Simulation summary

| crystal | system | method | remark | result |
|---|---|---|---|---|
| the aqueous oxidation of the Si-Si bond of SiH2(SiH3)-SiH3 (a cluster model of silicon) by H2O2 | 3 further explicit waters, etchant at 1 mol/L, multistep oxidation | ωB97M-V/C-PCM//B3LYP-D4 | this method missed its lab check; the change with temperature is unreliable | log10 k (Eyring, per bond, k in s⁻¹, 80 °C, 1 M etchant) -10.1 |
| N-MoF5* on AlN(0001) (surface Al terminated by 75% NH2 and 25% NH3), formed by reaction of MoF6 with N-H* and elimination of HF | reaction MoF5* + H2 → MoHF4* + HF, 1.00 nm² surface unit cell | ωB97M-V//r2SCAN+rVV10 | not checked against measurements; a lower path may exist; the polar slab has an unscreened field; the precursor's own reaction is doubtful; the reference surface relaxed to a lower form | reaction barrier from the adsorbed state 1.54 eV; apparent activation energy relative to the separated reactants 1.44 eV |